DFT results

Zn2Ge2SbP3 [C2] was studied in PBEsol, where its directional harmonic mean hole mass ⟨1/mh*⟩⁻¹ equals 0.154 mₑ, its Hill-averaged shear modulus GH equals 43.59 GPa, its Young's modulus E in the Hill approximation equals 109.1 GPa, its highest Γ-point phonon frequency of the simulation cell equals 366.1 cm⁻¹, its enthalpy of mixing ΔH_mix from the I-42d end members ZnGeP2 and ZnGeSb2 equals 35.03 meV/atom and its Poisson's ratio (Hill) equals 0.251.
FrMnBr3 [P6_3/mmc] was studied in LDA+U (remark: not the ground state; doubtful), where its directional harmonic mean hole mass ⟨1/mh*⟩⁻¹ equals 0.851 mₑ.